DFT-r2SCAN predicts that aluminium(II) oxide (AlO) (P4₁2₁2) (in the GaO lattice) (remark: doubtful) has an electron effective mass m* of 1.50 mₑ.
HSE06+BSE predicts that indium orthotantalate (InTaO₄) (Cmcm) (-0.8% (001) biaxial strain) has an E_b^exc of the direct-exciton ground state of 0.529 eV and a n_BSE(589 nm) of 1.965.
CHGNet 0.3.0 (machine-learned potential) predicts that intermetallic Sr₄Ag₃Sn (Pmm2) (+2% (001) biaxial strain) has a strain energy of 2.476 meV atom⁻¹ and a mean in-plane stress σ_∥ (positive = tensile) of 0.623 GPa.
PBEsol+U predicts that SrBiFeNbO₆ (R3) has a highest spin moment of any atom of 3.789 μ_B.
TM predicts that Nb₂WTe₆ (niobium tungsten telluride) (C2/m) (remark: doubtful: it includes the strain energy of another functional's geometry) has a formation energy of -0.38 eV per atom.
DFT-HSE06 gives intermetallic Sc₅TiZn₆ (Immm) a formation energy of -0.37 eV per atom.
DFT-HSE06 gives Ca2GeS4 (P21/m) (-2.4% uniaxial strain along [001]) a volume per atom of 22.9 A^3/atom.
PET-OMat-S (machine-learned potential) gives Ta₃Ir₃Ge₂Si (P6̄2m) a formation energy of -0.50 eV per atom.
EAM (force field) predicts that CoPdNi (Imm2) has a minimum optical phonon frequency ω_min at the Γ point (imaginary modes negative) of 139.8 cm^-1.
DFT-PBEsol gives intermetallic CaIrAlSn (Cmc2₁) (under an applied pressure of 2 GPa) a volume per atom of 19.8 A^3/atom.
DFT-r2SCAN predicts that SnMnS3 (P21/m) (remark: doubtful: it includes the strain energy of another functional's geometry) has a formation energy of -0.54 eV per atom.
DFT-PBEsol gives Ba₂FePbO₆ (barium iron lead oxide) (Fm3̄m) (remark: not the ground state; without LO-TO splitting) a highest optical phonon frequency at Γ of 555 cm^-1.